With PBEsol, we obtain for Al incorporated on the Ni sublattice in tetragonal NiRh2Ti in P4/mmm (on 1 of 8 sublattice sites) a near-Fermi-level density of states (DOS, window half-width ≈ 0.4 eV) of 0.832 states/eV per atom.
With HSE06, we obtain for monoclinic ZnCd2MgTe3S in Cm a V/N of 30.5 A^3/atom.
With r²SCAN, we obtain for a neutral Ti vacancy (site 2 of 4) in monoclinic Al6CuTi7 in P2/m (28-atom supercell) a near-Fermi-level density of states (DOS, window half-width ≈ 0.4 eV) of 0.855 states/eV per atom.
Calculations on a neutral H interstitial defect in orthorhombic GaLaSe2 in Pmn2_1 (32-atom supercell) with r²SCAN yield a calculated widest gap in the density of states around EF of 1.239 eV and a calculated E_LUMO − E_HOMO of 0.000 eV.
Calculations on Ni substituting for Ag in AgCu2PS4 in Pmn21 (1 in 4) with r²SCAN yield a total magnetization of the cell of 1 Bohr magnetons and a largest local spin magnetic moment μ_spin of 0.843 Bohr magnetons.
Calculations on Hg incorporated on the Al sublattice in AlZr3C2 MAX phase in P6_3/mmc (on 1 of 6 sublattice sites) with LDA (remark: doubtful: it includes the strain energy of another functional's geometry) yield a substitution energy of 0.12 eV.
With HSE06, we obtain for the (110) facet of tetragonal Au8Pd in I4/mmm (18.2 Å thick) (remark: doubtful: it includes the strain energy of another functional's geometry) a γ_surf of 0.99 J m-2.
Calculations on the (100) facet of orthorhombic Pb5Se2Te3 in Immm (4.4 Å thick) with HSE06 (remark: doubtful: the cells may differ in a second way, such as a distortion that only some of them made, so their differences needn't come from the stated change) yield a calculated minimum direct energy gap of 1.615 eV.
With r2SCAN+rVV10, we obtain for Sc2FeC2 in C2/m a calculated E_gap of 0.00 eV.
Calculations on orthorhombic Sn2FeZr4Hf2 in Amm2 with HSE06 yield a calculated E_gap of 0.00 eV.
With HSE06, we obtain for P incorporated on the C sublattice in tetragonal HfCrCN in P4/mmm (on 1 of 8 sublattice sites) a total magnetization of the cell of 0.001 Bohr magnetons and a largest local spin magnetic moment μ_spin of 2.853 Bohr magnetons.
Calculations on Br substituting for F in LiSrCuF6 in P312 (1 in 18) with r²SCAN yield a total magnetization of the cell of 6 Bohr magnetons and a largest local spin magnetic moment μ_spin of 1.234 Bohr magnetons.